First-principles data

compound & case & functional & remark & VBM depth below vacuum [eV] \\
\hline
SnSe$_2$ & 2D slab, keeping the ZrSe$_2$ lattice & r2SCAN & - & 6.31 \\
ordered SnS$_{0.5}$Se$_{1.5}$ & 2D slab & LDA & doubtful & 6.31 \\
Bi3SbTe6 & sheet, +1.2% uniaxial strain along a shortest lattice vector & HSE06@PBE & - & 5.56 \\
ordered MoSe$_{0.5}$Te$_{1.5}$ & 2D slab & r2SCAN & doubtful & 4.92 \\
BiSbSeTe$_2$ & 2D slab, biaxial strain ε$_∥$ = +1.5% & PBE0@PBE & doubtful & 5.90 \\
BSb & 2D slab, biaxial strain ε$_∥$ = +1.2% & r2SCAN & - & 4.72 \\
ordered SnSe$_{0.5}$S$_{1.5}$ & 2D slab, biaxial strain ε$_∥$ = +0.75% & r2SCAN & - & 6.90 \\
Bi$_2$InSbTe$_6$ & 2D slab, biaxial strain ε$_∥$ = +1% & PW91 & doubtful & 5.37 \\
AuHO$_2$ & 2D slab, uniaxial ε = +0.75% along the shortest lattice translation & LDA & doubtful & 6.19 \\
PbSe & sheet & HSE06@PBE & - & 4.59 \\
GaS & 2D slab, uniaxial strain of +1.5% in the sheet plane, transverse to the shortest primitive vector, no Poisson relaxation & PBE & - & 6.06 \\
MoSe$_2$ & 2D slab, -1.2% in-plane uniaxial strain perpendicular to the shortest lattice vector & HSE03 & - & 5.58 \\
ordered W$_{0.5}$Mo$_{0.5}$Se$_2$ & 2D slab, biaxial strain ε$_∥$ = +4% & revTPSS & - & 5.36 \\
P & 2D slab & PBEsol & - & 4.93 \\
InScS$_3$ & 2D slab & HSEsol & doubtful & 7.35 \\
HfPtSSe$_3$ & 2D slab, biaxial strain ε$_∥$ = +1% & PBEsol & doubtful & 5.48 \\
WMoO6 & sheet, +1.6% biaxial strain in its plane & HSE06@PBE & doubtful & 9.44 \\
GaTe & 2D slab & PBE+D3(BJ) & - & 5.33 \\
Bi$_2$GaSbTe$_6$ & 2D slab, keeping the Bi$_2$InSbTe$_6$ lattice & PBEsol & - & 5.07 \\
CdH2O2 & sheet & PBEsol & - & 4.32 \\
ordered In$_{0.75}$Ga$_{0.25}$Se & 2D slab, +4.8% in-plane uniaxial strain perpendicular to the shortest lattice vector & PBE & - & 5.84 \\
ordered InTe$_{0.25}$Se$_{0.25}$S$_{0.5}$ & 2D slab & PBE & doubtful & 5.69 \\
PbO & 2D slab & LDA & - & 5.00 \\
SbP & 2D slab & r2SCAN & - & 4.09 \\
SbOBr & sheet, on the lattice of VOBr & HSE06 & - & 6.73 \\
SnO & 2D slab, uniaxial ε = +1% along the shortest lattice translation & PBE & - & 5.25 \\
In₆TeSSe₄ & ultrathin sheet, uniaxial ΔL/L0 = +0.8% along the in-plane direction orthogonal to a shortest lattice vector & HSE06@PBE & doubtful & 6.24 \\
Sb$_2$S$_3$ & 2D slab & PBE & - & 5.49 \\
ordered InSe$_{0.5}$S$_{0.5}$ & 2D slab & PBEsol & - & 6.18 \\
InOCl & 2D slab, biaxial strain ε$_∥$ = +1.2% & optB88-vdW & - & 7.95 \\
Hg$_3$AsSe$_4$I & 2D slab, biaxial strain ε$_∥$ = +2% & RPBE & doubtful & 5.65 \\
CdSn$_3$O$_4$ & 2D slab, keeping the MgSn$_3$O$_4$ lattice & PBEsol & doubtful & 5.40 \\